Calculated properties

Compound  Symmetry  Case  Method  Average volume per atom [Å³ per atom]
Lu$_{2}$AsBi  R$\bar{3}$m  biaxial ε$_{∥}$ = +1.2%, (0001) plane  PBEsol  25.5